First-principles data

[PBEsol on HSE06 geometries] Si3N4/Al0.25Ga0.75N (polar faces), N dangling bond (backed by two Si and one Ga) (charge +1; 1.3 Å into the amorphous Si3N4 from the interface at the metal face (0001) of Al0.25Ga0.75N; nearest its centre are N at 0.0 Å, Si at 1.7 Å and Si at 1.8 Å) in a stack (remark: atoms' shifts narrowly missed their lab check; one small model of the interface; includes a wider rearrangement of the stack): change in initial-state N 1s binding energy caused by the defect at one atom 2.9 Å from its centre = 0.36 eV, initial-state N 1s core-level shift (CLS) in binding energy due to the defect for a single atom at 3.0 Å from its centre (3rd highest in value of 3 inequivalent sites there) = -0.07 eV, initial-state N 1s core-level shift (CLS) in binding energy due to the defect for a single atom at 3.0 Å from its centre (2nd highest in value of 3 inequivalent sites there) = 0.09 eV, defect-induced N 1s core-level binding energy shift (initial-state approximation, single atom at 3.0 Å from the defect centre, highest-valued of 3 groups there) = 0.25 eV, change in initial-state Ga 2p binding energy caused by the defect at one atom 3.1 Å from its centre = 0.81 eV, change in initial-state N 1s binding energy caused by the defect at one atom 3.1 Å from its centre = 0.09 eV